DFT results

We ran r2SCAN+rVV10 on VN(100) on BaS(100) (remark: this method failed a lab check: work of separation) and found that its W_sep is 0.616 J m⁻².
We ran r2SCAN+rVV10 on the interface between Nb(110) and NaTaO₃(001) (orthorhombic perovskite structure) (remark: this method failed a lab check: a work of adhesion's change between two substrates) and found that its W_sep is 1.91 J m⁻², its metal–substrate work of adhesion Wa (not exceeding 2σ_metal) is 1.91 J m⁻² and its angle of contact is 103 degrees.
We ran r2SCAN+rVV10 on ScPtSb(110) on Ge(110), coincidence cell 2 and found that its W_sep is 1.73 J m⁻², its shortest distance across the interface is 2.56 Å and its interface dipole is -0.587 eV.
When PbO(100) on MgB₇(011) is calculated with r2SCAN+rVV10, the W_sep is 0.688 J m⁻², the shortest distance across the interface is 2.10 Å and the interface dipole is -1.51 eV.